DFT results

compound, system, theory, d_min(Si-Cu) [Å], minimum Si–Si separation [Å], Q_Bader of solute Si [e], "segregation-induced normal expansion of the grain boundary, relative to the undecorated boundary [Å]"
Si at the Σ3(112)[1-10] symmetric tilt GB in fcc Cu, "substitutional (Cu replaced), solute loading 6.39 atoms per nm²", DFT-r2SCAN, 2.38, 2.53, 0.13, 0.10